W2MoGe2Si4 (Cm), Ga substituting for Si (next to 2 Ge, 3 Mo, 3 Si and 2 W), 1 in 12 by vdW-DF-cx (remark: doubtful: it includes the strain energy of another functional's geometry) -> ΔE_sub 0.52 eV
Li4Br3Cl (#221) by PBEsol -> ε∞ (isotropic average) 3.441, directionally averaged long-wavelength refractive index 1.855, birefringence (ne − no) 0.000
AlH3 (R-3c), (11-20) surface, 6.6 Å film by PBEsol -> E_vac − E_VBM 6.17 eV
LaSO(110) surface (#64), 8.2 Å film by revPBE (remark: doubtful: it includes the strain energy of another functional's geometry) -> surface energy σ 0.82 J m-2
YAlSi(100) surface (#63), 8.0 Å film by r2SCAN -> work function φ 3.54 eV
Cs2PbGeI6 (#83) by PET-MAD-S 1.6 (machine-learned potential) -> ΘD (elastic) 123.8 K
Na2Zn2S3 (#14) by PBEsol -> unit-cell parameter a 6.881 angstrom, lattice constant b 7.053 angstrom, c 6.911 angstrom, crystallographic density Dx 3.077 g/cm³, nearest-neighbor distance averaged over all atoms 2.431 angstrom, lattice angle β of the conventional cell 118.6 degrees
2H-tin(IV) sulfide by HSE06@PBE -> computed largest energy gap near the Fermi level 2.154 eV, computed ε(lowest unoccupied) − ε(highest occupied) 2.154 eV [lab value: band gap 2.1 eV (n-type)]
FePSe3 (R-3), sheet, 1 layer by PET-OMat-S (machine-learned potential) (remark: doubtful: it includes the strain energy of another functional's geometry) -> heat of formation -0.15 eV per atom
hexagonal cerous oxide(0001) surface, 11.9 Å film by PBEsol -> work function φ 2.62 eV [lab value: Ce2O3 (phase not stated): work function 3.21 eV (1700 K, effective work function, thermionic emission)]
Mo4S7Se (#156) by SevenNet-0+D3(BJ) (machine-learned potential) -> isotropic shear modulus μ (Hill approximation) 26.13 GPa, VRH Young's modulus 68.24 GPa, c11 192.2 GPa, c12 95.32 GPa, c13 12.67 GPa, c33 50.59 GPa
CdO (Fm-3m), (001) surface, 9.4 Å film by r2SCAN -> nearest-neighbor distance averaged over all atoms 2.355 angstrom, slab thickness between the outermost nuclei 7.094 angstrom, minimum interatomic distance 2.348 angstrom
YB6 (Pm-3m), Lu substituting for Y, 1 in 8 by PBEsol -> electronic DOS in a window of about ±0.4 eV centered on the Fermi energy 0.119 states/eV per atom
zincblende indium(III) antimonide(110) surface, 11.7 Å film by PBE -> E_vac − E_VBM 4.53 eV [lab value: ionisation energy 4.77 eV (single crystal, (110) face, photoelectric threshold)]
rocksalt barium sulphide by HSE06 -> computed band gap 3.08 eV [lab value: band gap 3.81 eV (NaCl structure, 2 K, indirect, X-Gamma)]
La3In, (111) slab, about 9 Å thick, with Al for the outermost In by PBE -> work function φ 2.99 eV
FePt, (110) film, about 8 Å thick by PBEsol -> electronic DOS in a window of about ±0.2 eV centered on the Fermi energy 1.116 states/eV per atom, near-EF spin polarization -51.28 %, largest on-site spin moment 3.081 μ_B
SnSi3C4 (#156), neutral Sn antisite on the Si site (site 1 of 3), 32-atom cell by PBEsol -> avg. 1NN radial relaxation around the defect (+ outward, − inward) 0.173 angstrom, maximum host-atom displacement Δr_max 0.197 angstrom
Sb2S3 (antimony(III) sulfide) (#12), 2D sheet, 2 layers by r2SCAN -> E_vac − E_VBM 6.04 eV
rocksalt aluminium arsenide(001) surface (#225), 5.2 Å film by r2SCAN -> electronic DOS in a window of about ±0.2 eV centered on the Fermi energy 0.419 states/eV per atom
Ti3NbCN3 (R3m) by PBEsol -> unit-cell parameter a 3.020 angstrom, c 29.63 angstrom
NiSe (nickel(II) selenide) (#129) by LDA (remark: doubtful: it includes the strain energy of another functional's geometry) -> heat of formation -0.14 eV per atom [lab value: NiSe (phase not stated): formation enthalpy -74.893 kJ/mol]
Au (Fm-3m), (111) surface, 12.0 Å film by EAM (force field) -> surface energy σ 0.79 J m-2 [lab value: Au (fcc, Fm-3m): mean surface energy 1.4 J/m² (solid surface tension)]
Hf2Zr2SnS10 (#164), neutral Li in an interstitial position, 45-atom cell, from the pure elements by PBE (remark: doubtful: it includes the strain energy of another functional's geometry) -> defect formation enthalpy ΔHf -1.46 eV